We ran r²SCAN+rVV10 on BaYAuSe$_{3}$ (space group P2$_{1}$/m, monoclinic) and found that its nearest neighbours (Au–Se) is 2.64 Å, its nearest neighbours (Y–Se) is 2.84 Å and its nearest neighbours (Ba–Se) is 3.25 Å.
We ran r²SCAN on VAu6In (space group P4/mmm) and found that its nearest neighbours (Au–Au) is 2.87 Å, its nearest neighbours (V–Au) is 2.87 Å and its nearest neighbours (Au–In) is 2.94 Å.
When Rb$_{2}$PbHgI$_{6}$ (space group P1, triclinic) is calculated with r²SCAN+rVV10, the nearest neighbours (Hg–I) is 2.78 Å, the nearest neighbours (Pb–I) is 2.97 Å and the nearest neighbours (Rb–I) is 3.57 Å.
When BaLaPt$_{4}$Ge$_{4}$ (space group Pm, monoclinic) is calculated with r²SCAN, the nearest neighbours (Pt–Ge) is 2.50 Å, the nearest neighbours (La–Pt) is 3.19 Å and the nearest neighbours (Ba–Pt) is 3.30 Å.
We ran r²SCAN on Ni5Sb2 (space group C2/m) and found that its nearest neighbours (Ni–Ni) is 2.55 Å and its nearest neighbours (Ni–Sb) is 2.55 Å.
We ran r²SCAN on Am$_{2}$SnS$_{5}$ (space group Pbam, orthorhombic) and found that its nearest neighbours (Sn–S) is 2.52 Å and its nearest neighbours (Am–S) is 2.78 Å.
When Ru$_{4}$AlSi$_{3}$ (space group I4/mmm, tetragonal) is calculated with r²SCAN, the nearest neighbours (Ru–Si) is 2.49 Å and the nearest neighbours (Ru–Al) is 2.55 Å.
When Hf$_{2}$BBi (space group P6$_{3}$/mmc, hexagonal) is calculated with r²SCAN, the nearest neighbours (Hf–B) is 2.37 Å and the nearest neighbours (Hf–Bi) is 3.11 Å.
We ran r²SCAN+U+rVV10 on alpha-molybdenum(III) chloride and found that its nearest neighbours (Mo–Cl) is 2.47 Å.
When Pb$_{6}$PoSe$_{5}$ (space group C2/m, monoclinic) is calculated with r²SCAN+rVV10, the nearest neighbours (Pb–Se) is 2.99 Å and the nearest neighbours (Pb–Po) is 3.23 Å.
When Sr$_{3}$AgAu$_{2}$ (space group Cmmm, orthorhombic) is calculated with r²SCAN, the nearest neighbours (Sr–Au) is 3.26 Å and the nearest neighbours (Sr–Ag) is 3.32 Å.
We ran r²SCAN on LaCuNb$_{2}$O$_{7}$Br (space group P4/mmm, tetragonal) and found that its nearest neighbours (Nb–O) is 1.78 Å, its nearest neighbours (Cu–O) is 1.83 Å, its nearest neighbours (La–O) is 2.66 Å and its nearest neighbours (Cu–Br) is 2.75 Å.